According to isotropic Eliashberg theory in r²SCAN, PdAl₂ (#225) has a Tc (isotropic Migdal–Eliashberg) of 0.4 K.
At the Boltzmann equation in r²SCAN+U, with Sm's mass set to 40.1 level, Sm₂NiPtO₆ (#14) (temperature: 300, grain: 50, mass of: Sm, mass: 40.1) (remark: without scattering by spins) shows an average lattice thermal conductivity at room temperature (BTE, r2SCAN+U) with the atomic mass of one element changed of 6.64 W/mK, a largest principal value of the r2SCAN+U BTE lattice thermal conductivity tensor at room temperature after mass substitution on one element of 7.08 W/mK, a minimum over directions of the lattice thermal conductivity κl at room temperature from r2SCAN+U Boltzmann transport with mass substitution on one element of 6.06 W/mK, a r²SCAN+U Boltzmann-transport phonon thermal conductivity anisotropy factor (maximum/minimum) at room temperature with one element's atomic mass altered of 1.17, an average isotopically pure lattice thermal conductivity at room temperature (BTE, r2SCAN+U, atomic mass of one element modified) of 6.68 W/mK and an a-axis lattice thermal conductivity at room temperature (BTE, r2SCAN+U, atomic mass of one element modified) of 6.17 W/mK.